Computed values

Si_2O≡Si dangling bond near the Si(001)/Al2O3 interface (0.6 Å into the Si from interface 2, the lower (001) face of Si against Al2O3, total charge 0, reaction: Si• + H2O → Si-OH + H) was studied in hybrid DFT (HSE06) (remark: one path at one site in one model; the molecule starts bonded to another atom; the released atom ends up bonded, not free; an end point may not be fully relaxed; not checked against measurements), where its initial-state energy, E_IS, with the lone neutral dangling bond and H2O in the gas phase as the energy zero equals -0.89 eV.
Within r2SCAN+rVV10, a near-interface Si dangling bond with one Ge and two Si back-bonds under HfO2/SiO2 on Si-strained Si0.75Ge0.25(001) (0.4 Å into the Si0.75Ge0.25 from interface 1, the upper (001) face of Si0.75Ge0.25 against SiO2, total charge 0, reaction: Si• + H2O → Si-OH + H) (remark: one path at one site in one model; the released atom ends up bonded, not free; an end point may not be fully relaxed; the start differs between HSE06 and r2SCAN; not checked against measurements) is found to have an initial-state energy, E_IS, with the lone neutral dangling bond and H2O in the gas phase as the energy zero of -0.39 eV.
A Si dangling bond (backed by two Si and one Ge, a centre of the Pb family) near the interface of Si0.75Ge0.25(001)/SiO2 interface with Si0.75Ge0.25 pseudomorphically strained to Si (0.9 Å into the Si0.75Ge0.25 from interface 1, total charge 0, reaction: Si• + H2O → Si-OH + H) was studied in LC-ωPBE (remark: one path at one site in one model; the released atom ends up bonded, not free; not checked against measurements), where its initial-state energy, E_IS, with the lone neutral dangling bond and H2O in the gas phase as the energy zero equals -0.12 eV and its energy of the transition state with respect to the neutral dangling bond plus free H2O equals 0.99 eV.
Within LC-ωPBE, a C DB with three Si nearest neighbours near the interface of SiO2/4H-SiC, polar faces (0.8 Å into the 4H-SiC from interface 2, the C face, (000-1), of 4H-SiC against SiO2, total charge 0, reaction: C• + H2O → C-OH + H) (remark: one path at one site in one model; the released atom ends up bonded, not free; an end point may not be fully relaxed; the path dips below its start; not checked against measurements) is found to have an initial-state energy, E_IS, with the lone neutral dangling bond and H2O in the gas phase as the energy zero of -0.07 eV.
a Ge dangling bond (backed by three Ge) near the interface of GeO2 on Ge(001) (1.5 Å into the Ge from interface 2, total charge 0, reaction: Ge• + H2O → Ge-OH + H) was studied in r2SCAN+rVV10 (remark: one path at one site in one model; the released atom ends up bonded, not free; an end point may not be fully relaxed; not checked against measurements), where its initial-state energy, E_IS, with the lone neutral dangling bond and H2O in the gas phase as the energy zero equals -0.29 eV.
threefold-coordinated Si atom bonded to two Si and one O, close to the interface of HfO2/SiO2 on Si(001) (0.5 Å into the Si from interface 4, the lower (001) face of Si against SiO2, total charge 0, reaction: Si• + H2O → Si-OH + H) was studied in RPBE (remark: one path at one site in one model; the released atom ends up bonded, not free; not checked against measurements), where its initial-state energy, E_IS, with the lone neutral dangling bond and H2O in the gas phase as the energy zero equals -0.66 eV, its energy of the transition state with respect to the neutral dangling bond plus free H2O equals 0.57 eV and its relative energy of the final state (zero: separated neutral dangling bond and H2O gas molecule) equals -0.74 eV.
Si_2O≡Si dangling bond near the Si(001)/HfO2 interface (0.4 Å into the Si from interface 1, the upper (001) face of Si against HfO2, total charge 0, reaction: Si• + H2O → Si-OH + H) was studied in HISS (remark: one path at one site in one model; the released atom ends up bonded, not free; an end point may not be fully relaxed; the path dips below its start; not checked against measurements), where its initial-state energy, E_IS, with the lone neutral dangling bond and H2O in the gas phase as the energy zero equals -0.21 eV.
Within HISS, an As dangling bond (backed by one Al, one Ga and one In) near the interface of Al2O3 on As-terminated In0.5Ga0.5As(001) (1.1 Å into the In0.5Ga0.5As from interface 1, the upper As-terminated (001) face of In0.5Ga0.5As against Al2O3, total charge 0, reaction: among the atoms of As• + H2O, a step that breaks O-H and forms As-H) (remark: one path at one site in one model; may include a change elsewhere in the stack; not checked against measurements) is found to have an initial-state energy, E_IS, with the lone neutral dangling bond and H2O in the gas phase as the energy zero of -0.43 eV.
a Ge3≡Ge• dangling bond near the Al2O3/Ge(001) interface (0.6 Å into the Ge from interface 2, the lower (001) face of Ge against Al2O3, total charge 0, reaction: Ge• + H2O → Ge-OH + H) was studied in r2SCAN+rVV10 (remark: one path at one site in one model; the bonds that change differ from those named; the released atom ends up bonded, not free; the start is hardly a minimum; not checked against measurements), where its initial-state energy, E_IS, with the lone neutral dangling bond and H2O in the gas phase as the energy zero equals -0.71 eV.
an unsaturated bond on a Si atom bonded to three O atoms, close to the interface of SiO2 on Si0.5Ge0.5(001) strained to match Si (3.6 Å into the amorphous SiO2 from interface 2, total charge 0, reaction: Si• + H2O → Si-OH + H) was studied in HISS (remark: one path at one site in one model; an end point may not be fully relaxed; the path dips below its start; not checked against measurements), where its initial-state energy, E_IS, with the lone neutral dangling bond and H2O in the gas phase as the energy zero equals -0.21 eV.
a Ga dangling bond back-bonded to three N atoms near the interface of SiO2 on the polar faces of GaN (0.7 Å into the GaN from interface 1, the Ga face, (0001), of GaN against SiO2, total charge 0, reaction: Ga• + H2O → Ga-OH + H) was studied in r2SCAN+rVV10 (remark: one path at one site in one model; the released atom ends up bonded, not free; may include a change elsewhere in the stack; not checked against measurements), where its initial-state energy, E_IS, with the lone neutral dangling bond and H2O in the gas phase as the energy zero equals -1.65 eV and its energy of the transition state with respect to the neutral dangling bond plus free H2O equals -0.10 eV.
a Si dangling bond (three O back bonds) near the SiO2/Si(001) interface (model 3) (3.6 Å into the amorphous SiO2 from interface 2, total charge 0, reaction: Si• + H2O → Si-OH + H) was studied in hybrid DFT (HSE06) (remark: one path at one site in one model; the released atom ends up bonded, not free; not checked against measurements), where its initial-state energy, E_IS, with the lone neutral dangling bond and H2O in the gas phase as the energy zero equals -0.19 eV and its energy of the transition state with respect to the neutral dangling bond plus free H2O equals 0.80 eV.